Simulation summary

According to rVV10, a sheet of GeTe [P3m1] (1 layer) has a computed energy band gap of 1.69 eV. When bulk GeTe (amorphous) is measured, the optical gap is 0.5 eV (300 K, photon energy where absorption coefficient is 100 cm-1, optical absorption).
According to SevenNet-l3i5 (machine-learned potential), Au3O4 [P21/c] has a Hill-averaged shear modulus GH of 28.26 GPa, a modulus of elasticity (Hill average) of 73.92 GPa, a Poisson's ratio from the Hill-averaged bulk and shear moduli of 0.308, a vL (polycrystal) of 3.106 km s⁻¹, a speed of sound (shear waves, polycrystal) of 1.636 km s⁻¹ and an elastic-constant Debye temperature TD of 222.3 K.
According to r²SCAN, the (110) surface of Mg2RhAu [Fm-3m] (4.5 Å film) has an E_surf of 1.18 J/m^2.
According to r²SCAN, Ag substituting for Au in Mg3Au [P31m] (1 in 18) has a DOS within ~0.4 eV of EF of 0.271 states/eV per atom.
According to optPBE-vdW, InSbGeTe4 [R3m] has an E_form of -0.16 eV/atom.
At the PBEsol level, ThCs2I4Br2 [I4/mmm] shows a computed energy band gap of 2.97 eV.
According to HSE12s, the (100) surface of LaIrSn3 [I4mm] (9.5 Å film) (remark: doubtful: it includes the strain energy of another functional's geometry) has an E_surf of 0.84 J/m^2.
At the r2SCAN+D4 level, a Si dopant on a C site (SiC) in potassium silver carbonate [Ibca] (substituted fraction x = 1/4) shows a ΔE_sub of -2.11 eV.